Calculated properties

Calculations on C<sub>2</sub>SiTa (space group Pm, #6) with LDA yield a ΔH<sub>f</sub> of 0.06 eV per atom.
With MACE-MPA-0+D3(BJ) (machine-learned potential), we obtain for KNO<sub>2</sub> (space group Imm2, #44) a ΔH<sub>f</sub> of -1.18 eV per atom. Measurements on KNO2 (rhombic) find a formation enthalpy of -88.39 kcal/mol (298 K).
Calculations on BaMn<sub>2</sub>P<sub>2</sub> (space group I4/mmm, #139) with SevenNet-0 (machine-learned potential) yield a ΔH<sub>f</sub> of -0.82 eV per atom.
With PBEsol, we obtain for ordered PbS<sub>0.2</sub>Se<sub>0.8</sub> (space group R3m, #160) a ΔH<sub>f</sub> of -0.32 eV per atom.